Simulation summary

| formula | symmetry | method | result | experiment |
|---|---|---|---|---|
| CaTiO3 | P4mm | DFT-r2SCAN | density 3.85 g/cm³; cohesive energy 6.45 eV/atom | CaTiO3 (monoclinic): density = 4.02 g/cm³ |
| YPd2In | Fm-3m | DFT-PBE | volume 19.7 Å³ per atom | - |